Formula; Space group; System; Method; Remark; Result; experiment
3C-SiC (110); -; slab thickness 7.7 Å, H-passivated; MACE-MPA-0 (machine-learned potential); -; surface energy referenced to the bulk and molecular H2 -0.382 J m-2; -
ferroelectric LiTaO3; R3c; -; RPBE; -; theoretical direct band gap 3.623 eV; smallest direct gap 4.9 eV (298 K)
rhombohedral Li2TaNbO6; R3; titanium substitutional on niobium, site fraction 1/4; PBEsol; -; "a-axis lattice constant 5.182 Å; c 14.16 Å; mean dopant-site bond length (CN = 6) 1.977 Å; ΔV_atom/V_atom -0.885 %"; -
YTaBr3Cl5; P1; -; SevenNet-l3i5+D3(BJ) (machine-learned potential); -; bulk modulus K 11 GPa; -
tetragonal Sr2ZrTiO6; P4/m; -; MACE-MPA-0+D3(BJ) (machine-learned potential); -; bulk modulus K 164 GPa; -
monoclinic PdNiSi2; P2_1/m; -; r²SCAN; doubtful: it includes the strain energy of another functional's geometry; enthalpy of formation -0.47 eV/atom; -
orthorhombic Pd3Li3Al2; Pmm2; iron substitutional on palladium (site 1 of 2), site fraction 1/12; PBE; -; "electronic density of states near the Fermi level (within about 0.4 eV) 0.448 states/eV per atom; spin polarisation of the electronic states near the Fermi level -11.24 %; net spin magnetic moment per cell 3.13 μB; highest spin magnetic moment among all atomic sites 2.828 μB"; -
rhombohedral GeSb2Se4 (11-20); R-3m; 5.8 Å thick layer; r²SCAN; -; work function 5.26 eV; -
tetragonal AgHf2Sb3; P-4m2; niobium substitutional on hafnium, site fraction 1/8; PBEsol; -; electronic density of states near the Fermi level (within about 0.4 eV) 0.498 states/eV per atom; -
orthorhombic Hg2SeTe (110); Pmc2_1; 3.9 Å thick layer; HSEsol; -; IP 5.64 eV; -
ZrMoN2; P-6m2; (11-20) surface, 8.9 Å film; PBEsol; -; surface energy σ 1.80 J m-2; -
orthorhombic Au2Ag7In3; Amm2; -; PBEsol; -; volume 18.1 Å3/atom; -
cubic Ti2C; Fd-3m; -; PBE; -; electronic density of states near the Fermi level (within about 0.4 eV) 0.525 states/eV per atom; -
tetragonal Ti2CN; I4_1/amd; boron substitutional on carbon, 25% B-doped; r²SCAN; -; electronic density of states near the Fermi level (within about 0.4 eV) 0.272 states/eV per atom; -
Ga3Bi3Al2O12; R3; -; PBEsol; -; harmonic mean of the directional hole effective masses 2.950 m_0; -
AuZn; P63/mmc; neutral Zn vacancy, 32-atom cell; PBEsol; -; "average outward movement of the atoms coordinating the defect site -0.053 Å; maximum atomic displacement in the host lattice 0.053 Å"; -
rhombohedral Al2PSb (11-20); R3m; 14.4 Å thick layer; PBEsol; -; E_vac − E_CBM 4.56 eV; -
η-AuSn4 (001); Ccce; 13.3 Å thick layer; PBEsol; -; work function 4.30 eV; -
rock-salt LiCl (110); -; 9.0 Å thick layer; HSE06@PBE; -; IP 7.59 eV; -
Hf4S4TeSe3; -; sheet; PBE; -; ΔE_mix vs. isostructural 2D HfSSe and 2D HfSTe 0.394 meV/atom; -
CrMoN2; P63/mmc; Ti substituting for Mo, 25% Ti; PBEsol; -; electronic density of states near the Fermi level (within about 0.4 eV) 0.578 states/eV per atom; -
Nb2AlC MAX phase (10-10); P6_3/mmc; 10.7 Å thick layer; r²SCAN; -; work function 4.09 eV; -
MgHgZnS3; P3m1; (11-20) surface, 7.9 Å film; revPBE; -; IP 6.00 eV; -
HfSc3N4; Pm-3m; -; PBEsol; doubtful; electronic density of states near the Fermi level (within about 0.4 eV) 0.143 states/eV per atom; -
Si; -; substitutional indium dopant, site fraction 1/32; SCAN; -; "theoretical maximum bandgap in the neighbourhood of the Fermi energy 0.692 eV; theoretical occupied-unoccupied gap 0.000 eV"; undoped Si (crystalline, Fd-3m): band gap 1.1 eV
rhombohedral In2SeS; R3m; neutral sulfur vacancy, 28-atom simulation cell, with respect to the elemental phases; PBE+D3(BJ); -; defect formation enthalpy ΔHf 2.56 eV; -
rhombohedral ZnBi2Se4; R-3m; ultrathin sheet, 1 ML; PBE+D3(BJ); -; cleavage energy Ecl 0.41 J m-2; -
monoclinic Be6TeSe5; Cm; -; PBEsol; doubtful: it includes the strain energy of another functional's geometry; formation energy referenced to the F-43m phases of BeSe and BeTe 15.11 meV/atom; -
kieserite-type ZnH2SeO5; -; -; HSE06@PBE; -; theoretical electronic band gap 4.70 eV; -
tetragonal Si2GeC; P-4m2; -; PBE; doubtful: it includes the strain energy of another functional's geometry; formation energy referenced to the F-43m phases of SiC and SiGe 429.4 meV/atom; -
rhombohedral HfTi3N4; R-3m; carbon substitutional on nitrogen (next to 3 Hf and 3 Ti), site fraction 1/16; PBEsol; -; energy of substitution 1.82 eV; -
L12 Au3Cu (111); -; 4.6 Å thick layer; PW91; doubtful: it includes the strain energy of another functional's geometry; surface energy σ 0.65 J m-2; -